1. bare NiAl(110), surface Al atom (bonded to 6 Ni and 4 Al, and to C of the adsorbate; level with the adsorbate-free surface's top heavy atom) beside intact adsorbed CH3, coverage 1.08 per nm²: RPBE ΔSCF on r2SCAN+rVV10 geometries (remark: its lab check passed, but had no case like this; its calibration, in a metal, may not carry over) Al 2p3/2 core-level binding energy (CLBE, Fermi-level reference, aligned to one measured peak) 72.68 eV
2. AlN(0001) surface with 3/4 of the topmost Al atoms terminated by NH2 and the remaining 1/4 by NH3, surface Al atom (bonded to 3 N, and to F of the adsorbate; 1.9 Å below the adsorbate-free surface's top heavy atom) beside reacted XeF2 (split into Xe (with no bond to the surface), F (with no bond to the surface) and F (on Al)), areal coverage of 1.00 per square nanometer: HSE06 ΔSCF on r2SCAN+rVV10 geometries (remark: its lab check passed, but had no case like this; the slab has an unscreened polarization field; the slab's own field lowers the top's lines by roughly 0.55 eV against the substrate's; its calibration, in a metal, may not carry over; other products may be lower) Al 2p3/2 XPS peak position on a binding-energy scale zeroed at the adsorbate-free surface's vacuum level and calibrated with one measured line 77.29 eV